First-principles data

Compound & Case & Method & Si-C distance at the transition state (a bond that the reaction forms) [Å] & F-C distance at the transition state (a bond that the reaction forms) [Å] & Si-F distance at the transition state (a bond that the reaction breaks) [Å] & Lower bound on the transition state's imaginary frequency [cm-1] \\
\hline
H-precovered 4H-SiC(0001) surface with bilayer steps, bare only where the reaction needs open sites & reaction SiF4(g) → SiF3* + F* (dissociative adsorption) at two neighbouring atoms of a step's edge (bare C and bare C), in-plane supercell area 2.62 nm² & r2SCAN+rVV10 & 2.42 & 2.70 & 1.63 & 583 \\